First-principles data

## orthorhombic Rb$_2$SOF$_4$ (No. 63)
r2SCAN meta-GGA results
electron density of states mass: 5.1 m_e
effective density of conduction states at 300 K: 2.9e+20 per cm³
distance to the next conduction band: 0.02 eV
hole mass: 15 m_e
hole density of states mass: 22 m_e
effective density of valence states at 300 K: 2.6e+21 per cm³